Within r2SCAN, the (213) surface of MgCu2Si2 [I4/mmm] is found to have an E$_{surf}$ of 1.14 J/m2. the ordered MnGe$_{0.25}$Si$_{0.75}$ (11$\bar{2}$3) surface [No. 146] was studied in r2SCAN, where its E$_{surf}$ equals 1.60 J/m2.